compound	symmetry	functional	result
GeHTe	#2	HSE06	calculated least direct gap 0.63 eV; calculated band gap with spin-orbit coupling 0.35 eV; calculated least direct gap with spin-orbit coupling 0.61 eV
Cr2ZrO8	P-3m1	HSE06	calculated least direct gap 3.43 eV; calculated band gap with spin-orbit coupling 3.31 eV
LaSTeTl	#166	HSE06	calculated least direct gap 2.06 eV; calculated band gap with spin-orbit coupling 1.67 eV; calculated least direct gap with spin-orbit coupling 1.76 eV
B2Eu2GeO8	#60	HSE06	calculated least direct gap 3.14 eV